First-principles data

Within BLYP, TaNbPb2S4 [P-6m2] (1 + 1 superlattice) (remark: doubtful: it includes the strain energy of another functional's geometry) is found to have a ΔHf of -0.82 eV atom⁻¹.
A freestanding sheet of YInCl2 was studied in DFT-LDA, where its ΔHf equals -1.28 eV atom⁻¹.
ordered Mg0.25Cd0.25Hg0.5Te [Pm, No. 6] (1 + 1 superlattice) was studied in DFT (PBEsol), where its ΔHf equals -0.34 eV atom⁻¹.
AgAuPdSn [Pmn2_1, No. 31] was studied in AM05, where its ΔHf equals -0.23 eV atom⁻¹.
Y2TaNbO8 [P2] (1 + 1 superlattice) was studied in DFT (PBE) (remark: doubtful: it includes the strain energy of another functional's geometry), where its ΔHf equals -3.25 eV atom⁻¹.
Within DFT-LDA, ordered Cd0.5Zn0.5Te [P3m1, No. 156] is found to have a ΔHf of -0.37 eV atom⁻¹.
Within PET-OMAD-S (machine-learned potential), ordered Cs0.5K0.5SnP [P3m1, No. 156] (2 + 2 superlattice) is found to have a ΔHf of -0.36 eV atom⁻¹.
HfBiZn [P4/mmm, No. 123] (1 + 1 superlattice) was studied in DFT (PBEsol), where its ΔHf equals 0.01 eV atom⁻¹.
Within revPBE, TaInS2 [P-6m2, No. 187] is found to have a ΔHf of -0.82 eV atom⁻¹.
HfZrTi2N4 [Cm] (1 + 1 superlattice) was studied in DFT (PBE) (remark: doubtful: it includes the strain energy of another functional's geometry), where its ΔHf equals -1.71 eV atom⁻¹.
Within DFT-LDA, Pd4SnPbGe2 [P2_1, No. 4] (2 + 2 superlattice) is found to have a ΔHf of -0.46 eV atom⁻¹.
Within MS2, a sheet of HfSTe (remark: doubtful: it includes the strain energy of another functional's geometry) is found to have a ΔHf of -1.24 eV atom⁻¹.
ordered InI0.5Br0.5 [Amm2, No. 38] (1 + 1 superlattice) was studied in PET-OMat-S+D3(BJ) (machine-learned potential), where its ΔHf equals -0.78 eV atom⁻¹.
Y3GaC [Pm-3m] was studied in DFT-LDA, where its ΔHf equals -0.51 eV atom⁻¹.
A freestanding sheet of GeScSbSe4 was studied in DFT-LDA (remark: doubtful: it includes the strain energy of another functional's geometry), where its ΔHf equals -0.45 eV atom⁻¹.
Within SevenNet-0 (machine-learned potential), Co2Pt3PdNi2 [Pmm2, No. 25] is found to have a ΔHf of -0.02 eV atom⁻¹.
NbSiC2 [P63mc] was studied in DFT-LDA (remark: doubtful: it includes the strain energy of another functional's geometry), where its ΔHf equals 0.14 eV atom⁻¹.
A freestanding sheet of GaS was studied in PBE+D4 (remark: doubtful: it includes the strain energy of another functional's geometry), where its ΔHf equals -0.66 eV atom⁻¹.
In2Al2SbAsP2 [Pmm2] (3 + 3 superlattice) was studied in DFT (PBEsol), where its ΔHf equals -0.25 eV atom⁻¹.
Within r²SCAN+rVV10, a freestanding sheet of SnSTe is found to have a ΔHf of -0.20 eV atom⁻¹.
Within PET-OMat-S (machine-learned potential), a freestanding sheet of SnS2 (remark: doubtful: it includes the strain energy of another functional's geometry) is found to have a ΔHf of -0.39 eV atom⁻¹.
Within SevenNet-0 (machine-learned potential), ordered CoCuAl0.5In0.5 [P3m1, No. 156] (2 + 2 superlattice) is found to have a ΔHf of 0.15 eV atom⁻¹.
Within DFT (PBEsol), Re4S2Se5Te [P3m1] (remark: doubtful: it includes the strain energy of another functional's geometry) is found to have a ΔHf of -0.13 eV atom⁻¹.
KSnSb [P63mc] was studied in PET-OMAD-S (machine-learned potential), where its ΔHf equals -0.34 eV atom⁻¹.
ordered Cd0.25Hg0.25Zn0.5Te [P3m1, No. 156] (2 + 2 superlattice) was studied in DFT (PBEsol), where its ΔHf equals -0.29 eV atom⁻¹.
A freestanding sheet of GeSSe was studied in PBE+D3(BJ), where its ΔHf equals -0.15 eV atom⁻¹.
Within MACE-MPA-0 (machine-learned potential), ordered Hf0.5Zr0.5N [P-6m2, No. 187] is found to have a ΔHf of -1.75 eV atom⁻¹.
NaAgAuAs [Amm2, No. 38] (1 + 1 superlattice) was studied in PET-OMAD-S (machine-learned potential), where its ΔHf equals -0.15 eV atom⁻¹.
Within DFT (PBE), Cu2TlInS4 [I-4, No. 82] is found to have a ΔHf of -0.37 eV atom⁻¹.
Within DFT (PBE), FeCoB2 [Amm2, No. 38] (remark: doubtful: it includes the strain energy of another functional's geometry) is found to have a ΔHf of -0.37 eV atom⁻¹.
Within DFT (PBE), FeCo2BSn [P4/mmm, No. 123] (remark: doubtful) is found to have a ΔHf of -0.08 eV atom⁻¹.
Within BLYP, Ru2ZnGe [P4/mmm, No. 123] is found to have a ΔHf of 0.02 eV atom⁻¹.